Computed values

## Cu substituting for Si at the Σ9 (221)[1-10] symmetric tilt grain boundary in fluorite CoSi2, 0.79 solute atoms per nm²
GGA-PBEsol results
remark: not checked against measurements
segregation energy at the most favourable site relative to the corresponding bulk CoSi2 site, negative if bound: -0.62 eV